Calculated properties

rhombohedral Y4CuZn2Ga(11-20) surface (R-3m), t_film = 12.4 Å by HSE03 -> workfunction 3.56 eV